DFT results

CuZn (Pnma, No. 62) | r2SCAN | ε_2^inter(0.5 eV) 17 | ε_2^inter(0.75 eV) 39 | ε_2^inter(1 eV) 26 | ε_2^inter(1.25 eV) 14 | ε_2^inter(1.5 eV) 7.5 | ε_2^inter(2 eV) 3.7
FeO4V-I | r2SCAN+U shifted to the HSE06 gap | principal refractive index at 589 nm (axis inclined 27° to c) 2.21 | index of refraction at 54° to the a-axis for a wavelength of 589 nm 2.27 | principal refractive index at 589 nm (20° from b) 2.30
NiPdTe4 (P2/m, No. 10) | r2SCAN+rVV10 | calculated E_g 0.00 eV
C16H18BrNO4 (P2_1, No. 4) | r2SCAN+rVV10 | d_NN(C–H) 1.08 angstrom | d_NN(C–O) 1.22 angstrom | d_NN(O–N) 1.23 angstrom | shortest C–C distance 1.34 angstrom | d_NN(C–Br) 1.91 angstrom